Calculated properties

C6H14S5 (space group C2), at 3 GPa / HSE06+BSE / binding energy Eb of the lowest-energy direct exciton: 1.452 eV / photon energy of the first optically allowed exciton resonance: 4.324 eV / n_BSE(589 nm): 1.982
TaNbC2 (tantalum niobium carbide) (space group P2/m, #10), P2/m ordering / LDA / electronic density of states near the Fermi level (within about 0.4 eV): 0.342 states/eV per atom
Nb2Co2SiGe (space group P-4m2, #115), -1.2% axial strain in the [001] direction / r2SCAN / directional harmonic mean hole mass ⟨1/mh*⟩⁻¹: 0.574 mₑ / E(ε) − E(0): 2.009 meV per atom / uniaxial stress σ (positive in tension): -3.591 GPa
Rb6Fe2O5 (rubidium iron oxide) (space group Cm, #8) / r2SCAN / average distance from the Rb site to the atoms in its nearest-neighbour shell: 2.901 Å
intermetallic ScTiNi4Al2 (space group P-6m2, #187) / PBEsol / lowest optical phonon frequency at Γ (imaginary shown as negative): 106.1 cm⁻¹
Cd3HgS2Se2 (space group R3m, #160), +1.6% biaxial (11-20) strain at constant perpendicular cell length / HSE06 / theoretical smallest direct gap: 1.065 eV / E(ε) − E(0): 4.622 meV per atom / half-trace of the in-plane stress tensor (compression negative): 1.860 GPa
InAlS3 (indium aluminum sulfide) (space group P63/mmc, #194), +2% biaxial (10-10) strain at constant perpendicular cell length / PBEsol / mean nearest-neighbour distance: 2.446 Å / shortest S–neighbor distance in the first coordination shell: 2.289 Å / maximum first-shell S–neighbour separation r_max: 2.689 Å
Ti2RuNiBi2 (space group I-42d), +0.8% biaxial strain in the (001) plane / PBEsol / directional harmonic mean hole mass ⟨1/mh*⟩⁻¹: 0.704 mₑ / E(ε) − E(0): 1.626 meV per atom / half-trace of the in-plane stress tensor (compression negative): 1.704 GPa
intermetallic Mn2CoIn (space group F-43m, #216) / LDA (remark: doubtful) / electronic density of states near the Fermi level (within about 0.2 eV): 0.498 states/eV per atom / ⟨vF⟩: 1.670 10⁵ m/s / spin polarization near the Fermi level: 38.36 % / maximum atom-resolved spin moment: 2.827 μB
Sc5Pt4Si (scandium platinum silicide) (space group P4/mmm, #123) / PET-OMat-S (machine-learned potential) / polycrystalline shear modulus in the Voigt-Reuss-Hill approximation: 36.10 GPa / isotropic Young's modulus in the Voigt–Reuss–Hill (VRH) scheme: 98.70 GPa / elastic stiffness coefficient c11: 157.1 GPa / elastic stiffness coefficient c12: 105.3 GPa / elastic stiffness coefficient c13: 108.4 GPa / elastic stiffness coefficient c33: 154.5 GPa
intermetallic V2ZrCo3 (space group P4/mmm, #123) / HSE06 / theoretical Eg: 0.0 eV
CrAlF6 (space group Fm-3m) / MACE-MPA-0 (machine-learned potential) (remark: without LO-TO splitting) / highest-frequency Γ mode without LO–TO splitting: 656 cm⁻¹
Ge2SnSiO8 (space group Imm2, #44) / GW (G₀W₀@PBE) / theoretical Eg: 4.0 eV
In3Al3As4P2 (space group Cm, #8) / PBEsol / volume: 24 Å^3/atom
intermetallic Rb2Ga2PbSn (space group P4mm, #99) / MACE-MPA-0 (machine-learned potential) / lowest optical phonon frequency at Γ (imaginary shown as negative): 37.31 cm⁻¹
intermetallic W8Zn (space group I4/mmm, #139) / PBEsol / enthalpy of formation: 0.2 eV per atom